Simulation summary

Task: estimate the PBEsol+DMFT result for trigonal V2Zr3S3Se7 (space group No. 156).
Answer: largest lasting magnetic moment of any d shell in the paramagnetic regime 1.252 μB, maximum equal-time d-shell moment 2.023 μB and quasiparticle mass enhancement factor m*/mb 2.110

Task: estimate the DFT-PBEsol result for tetragonal RaAgSF (space group No. 129).
Answer: elastic Debye temperature θD 223.4 K